At the r2SCAN+rVV10 level, the band of the Si-O stretch of OH bonded to Ru and Si (mixed with the bend of CH bonded to two C and Ru; one mode per cell) at the reacting site after the step O-H* + RuCp2 → O-Ru(C5H5)* + CpH on α-cristobalite SiO₂(101) with a single-silanol density of 4.9 nm⁻² (1.6 nm² cell) (remark: not checked against measurements; the product may have lower forms) shows a per-cell infrared absorption intensity for light polarized normal to the surface of 66 km/mol.

According to r2SCAN ΔSCF on r2SCAN+rVV10 geometries, an O atom (bonded to C; one of 2 alike) of intact adsorbed RuCpEt(CO)2 on pristine copper (111) substrate (coverage 1.14 per nm²) (remark: not checked against measurements) has a core-level O 1s binding-energy shift (relative to O bonded to C in gaseous RuCpEt(CO)2, after adding the adsorbate-free surface's work function) of -2.23 eV, an initial-state part of the O 1s shift (relative to O bonded to C in gaseous RuCpEt(CO)2, after adding the adsorbate-free surface's work function) of 0.68 eV and a final-state (screening) part of the O 1s shift (relative to O bonded to C in gaseous RuCpEt(CO)2, after adding the adsorbate-free surface's work function) of -2.91 eV.

At the RPBE on rescaled r2SCAN geometries level, a free-standing 1.18 nm thick (111) film of Mo (space group Im-3m) (13 atomic layers, with 5.8 N atoms/nm² adsorbed in an ordered layer on the top face) shows a DOS(EF) normalised by the number of atoms in the conductor of 0.845 states/(eV atom).

According to ωB97M-V/C-PCM//B3LYP-D4 with no outer waters, the conversion of [Ge(OH)₅]⁻ by C₂H₆O₂ into [Ge(C₂H₄O₂)(OH)₃]⁻ plus 2 H₂O in aqueous solution (ligand, in any protonation state: ethylene glycol) (remark: not checked against measurements, and ωB97M-V/SMD's mean absolute error on binding constants is 9.3 log units) has a log10(Keq) at T = 25 °C of 3.6.

At the r2SCAN meta-GGA level, a Ga atom (bonded to 4 O; 2.69 Å from the defect) at interstitial H (charge +1; as a hydroxyl; nearest metals Ga at 2.4 Å, In at 2.6 Å, Ga at 2.7 Å, In at 2.7 Å and Ga at 2.8 Å) in amorphous indium gallium oxide with an atomic In:Ga ratio of 2:1 (remark: not checked against measurements; a learned potential made the glass; without the cell's charged background, about 0.2 eV higher per unit of positive charge; with the core hole its sign may differ) shows a Ga 1s BE shift (initial state only) vs. mean Ga BE of the defect-free film of -0.03 eV and an initial-state gallium 1s core-electron binding energy minus that of the same atom without the defect of 0.21 eV.

According to PW6B95-D3(BJ)//ωB97X-D3(BJ), the gas-phase ligand-exchange reaction SnH₂(CH₃)₂ + SiH₄ → SnH₃(CH₃) + SiH₃CH₃ (remark: not checked against measurements) has an enthalpy of reaction at 298 K of -17.9 kJ mol⁻¹.

At the HSE06 on r2SCAN geometries level, a Ga atom (bonded to 5 O; 3.40 Å from the defect) at an O vacancy (charge 0; the missing O was bonded to 2 In and 1 Ga; nearest metals Ga at 1.5 Å, In at 1.8 Å, In at 2.3 Å, Ga at 3.4 Å and Ga at 3.4 Å) in amorphous indium gallium oxide with an atomic In:Ga ratio of 1:2 (remark: such values missed their lab check; a learned potential made the glass) shows a ⁷¹Ga QCC (C_Q) of 27.7 MHz.

According to LC-ωPBE-D3(BJ)/SMD//B3LYP-D4, the aqueous cleavage of the Ge-N bond of GeF3-NHGe(OH)3 (a cluster model of the oxidised surface of a nitride of Ge) by HF (3 further explicit waters, etchant at 1 mol/L, associative path) (remark: this method missed its lab check) has a free energy of activation ΔG_act (25 °C, max. rise from reactants or any prior minimum, even off-path) of 56.5 kJ mol⁻¹ and a common logarithm of the transition-state theory (TST) rate per bond per second in 1 molar etchant at 25 °C of 2.9.

At the HSE06 hybrid DFT level, Pd replacing Ti in rutile titanium dioxide (charge -1, spin 1/2, about D2h symmetry, nucleus: Ti with 6 O at 1.88 to 2.01 Å, 2.91 Å from the atom with the most spin, mean of 2 alike) (remark: not checked against measurements) shows an e²qQ/h of ⁴⁷Ti of 21.6 MHz and a η of 0.66.

At the dielectric-dependent range-separated hybrid r2SCAN level, a single Au adatom on 4% biaxially tensile-strained freestanding monolayer 2H-WSe₂ (remark: a charge is only barely stable; such values missed their lab check) shows an acceptor level (−1/0) above Ev of 1.89 eV, an acceptor level (−1/0) below Ec of 0.07 eV and a vacuum-aligned ε(0/-1) of -3.96 eV.

At the r2SCAN meta-GGA level, a Zn atom (neighbours O at 1.92, 1.99 and 2.00 Å; H at 1.58 Å; nearest metal In at 3.02 Å; 1.58 Å from the defect) at an O vacancy with one H 3.7 Å away (charge -1; as H on metal; the missing O was bonded to 1 In, 1 Ga and 2 Zn; the metals nearest to the vacant site are Zn at 1.6 Å, In at 2.0 Å, In at 2.2 Å, Zn at 2.3 Å and Ga at 3.0 Å) in amorphous In-Ga-Zn-O (In:Ga:Zn = 4:2:3) (remark: not checked against measurements; a learned potential made the glass; it may ionize in a larger cell; metals trap two of the electrons, and in HSE06 such forms are almost never as stable as charge +1; without the cell's charged background, about 0.2 eV higher per unit of positive charge; with the core hole its sign may differ) shows a Zn 1s BE shift (initial state only) vs. mean Zn BE of the defect-free film of 0.24 eV and an initial-state zinc 1s core-electron binding energy minus that of the same atom without the defect of -0.04 eV.

According to detailed balance with unit sticking on optB88-vdW//rev-vdW-DF2, BH₂Cl(ads) on Rh(100) (remark: the same calculation in rev-vdW-DF2 missed its lab check on binding energies; some starts fell apart, so it may be short-lived) has a log10 k_des (s⁻¹) at 200 °C of -5.0, a log10 k_des (s⁻¹) at 300 °C of -1.2 and a log10 k_des (s⁻¹) at 400 °C of 1.4.